Computed values

According to r²SCAN, dicalcium diborate in P21/c, no. 14 has a bulk over shear modulus of 2.27, a longitudinal sound speed of 7.21 km/s, a transverse sound speed of 3.80 km/s, a mean sound speed of 4.25 km/s, a Debye temperature of 552 K and a minimum lattice thermal conductivity of 1.6 W/(m K).
At the r²SCAN+rVV10 level, C5H9NO2 in P212121, no. 19 shows a hole mass (along a) of 2.0 m_e and a hole mass (along b) of 12 m_e.
According to r²SCAN, La3AmZr4O14 in R-3m, no. 166 has a nearest neighbours (Zr–O) of 2.10 Å, a nearest neighbours (Am–O) of 2.28 Å and a nearest neighbours (La–O) of 2.35 Å.
According to r²SCAN, Sc11Fe4Ga9 in Cmmm, no. 65 has a mean Bader basin volume (Sc) of 11.8 Å³, a mean Bader basin volume (Fe) of 18.8 Å³ and a mean Bader basin volume (Ga) of 24.3 Å³.
According to r²SCAN+rVV10, CoInSn2Te in P4/mmm, no. 123 has a volume of 24 Å³ per atom.
At the r²SCAN level, MgIrZn2 in Fm-3m, no. 225 shows a states at the Fermi level of 0.36 per eV per atom.
According to r²SCAN, Pt6Cu5Ga in Immm, no. 71 has a colour CIELAB (L*) of 79, a colour CIELAB (a*) of 2, a colour CIELAB (b*) of 1 and a colour CIELAB (C*) of 2.
According to r²SCAN, SrP7 in P21/c, no. 14 has a bulk over shear modulus of 1.59, a longitudinal sound speed of 5.21 km/s, a transverse sound speed of 3.05 km/s, a mean sound speed of 3.38 km/s, a Debye temperature of 359 K and a minimum lattice thermal conductivity of 0.80 W/(m K).
According to r²SCAN+rVV10, C8H2Mn2O6 in R-3, no. 148 has a shear modulus of 5.6 GPa, a Young's modulus of 15.5 GPa, a Poisson ratio of 0.39, a density of 1.09 g/cm³, a hydrostatic bulk modulus of 22.1 GPa and a universal anisotropy index of 17.
At the r²SCAN level, NaEu(SO4)2 in P21/m, no. 11 shows a site moments (Eu) of 6.00 μB.
According to r²SCAN, CaCe2RhPt2Pb3 in Amm2, no. 38 has a states at Fermi level with spin-orbit coupling of 0.95 per eV per atom.
According to r²SCAN+rVV10, C12H14Cl2N2OSZn in P-1, no. 2 has a hole mass (at 17° from [1−11]) of 8.2 m_e and a hole mass (at 18° from [10−1]) of 15 m_e.